With mBJ, we obtain for Cd2ZnSSe2 (Cmc21, #36) (uniaxial ε_[100] = +2.4%, ε⊥ = 0) a calculated Eg (direct) of 2.338 eV.
Calculations on HgZnSe2 (Cm) with HSE12 yield a calculated Eg (direct) of 1.047 eV.
With DD-RSH-CAM, we obtain for YHCl2 (P63/mmc, #194) (under uniaxial strain of +1% in the [1-100] direction) a calculated Eg (direct) of 6.580 eV.
Calculations on SnSi3Sb4S4 (P1, #1) (fixed SnSi3As4S4 cell) with M06-HF yield a calculated Eg (direct) of 4.790 eV.
With GW (G0W0 from r²SCAN), we obtain for C17H10FN3O2 (P-1, #2) (at 4.5 GPa) a calculated Eg (direct) of 3.750 eV.
Experimentally, ZnS (β, F-43m) has a band gap of 3.6 eV (0 K). With HSE06, we obtain for 15R-ZnS (R3m, #160) a calculated Eg (direct) of 3.307 eV and a relative total energy (P3m1 phase taken as zero) of 0.06 meV per atom.
Calculations on HgI (I4/mmm, #139) (under biaxial strain of -3% in the (001) plane, other dimensions fixed) with r²SCAN+D3(BJ) yield a calculated Eg (direct) of 2.045 eV.
With HSE06, we obtain for Pb2BiInS5 (Cmc21) (on the lattice of Ba2BiInS5) a calculated Eg (direct) of 2.229 eV.
Experimentally, unstrained GaS (hexagonal, P63/mmc) has a smallest direct gap of 3.05 eV. With TASK, we obtain for 2H-GaS (+6.75% [11-20]/[1-100] shear strain) a calculated Eg (direct) of 3.089 eV.
Calculations on CdMg3S3Se (Amm2, #38) with LAK yield a calculated Eg (direct) of 2.784 eV.
With DSH, we obtain for C14H8N2Se3 (Pca21, #29) (at 8 GPa) (remark: doubtful: differences from other cells or methods may come from unequal k-meshes, smearings or other settings) a calculated Eg (direct) of 2.105 eV.
With evGW0@r²SCAN, we obtain for CaAg2SnSe4 (I-42m, #121) a calculated Eg (direct) of 1.639 eV.
With PBEsol+D3, we obtain for BiSbS3 (C2/m) a calculated Eg (direct) of 0.953 eV.
With HSE06, we obtain for CSe2 (P42/mnm) (at 1.5 GPa) a calculated Eg (direct) of 2.486 eV.
Calculations on Zn2HgP6F6 (C2/m, #12) with DD-RSH-CAM yield a calculated Eg (direct) of 2.079 eV.
Measurements on Te (P3121) find a band gap of 0.33 eV (298 K). With HSE06, we obtain for Te (P3121, #152) a calculated Eg (direct) of 1.060 eV.
Calculations on CH3N3O2S (P-1, #2) with DD-r²SCANH yield a calculated Eg (direct) of 8.301 eV.
Calculations on C5H5NO3 (Pnma, #62) with Hartree-Fock yield a calculated Eg (direct) of 11.80 eV.
With DD-PBE0, we obtain for C8H26Al2N4 (P-1) a calculated Eg (direct) of 7.048 eV.
Calculations on Li2SnBr6 (P-31m) with RS-DDH yield a calculated Eg (direct) of 3.474 eV.
With HSE06, we obtain for In5Al3P4Sb4 (R3m, #160) ((0001) biaxial strain, ε = +1.6%) a calculated Eg (direct) of 0.205 eV, a strain energy Es of 5.376 meV per atom and an average in-plane stress (σxx + σyy)/2 (tensile > 0) of 1.887 GPa.
Calculations on PbSnMgTe3 (Imm2, #44) ((100) biaxial strain, ε = +3%) with vdW-DF2 yield a calculated Eg (direct) of 1.070 eV.
Calculations on Si13C (Imm2, #44) with HSE06 yield a calculated Eg (direct) of 0.474 eV.
Calculations on Ag3NO3Se (R3c, #161) (under uniaxial strain of +1% in the [1-100] direction) with HSE06 yield a calculated Eg (direct) of 1.982 eV.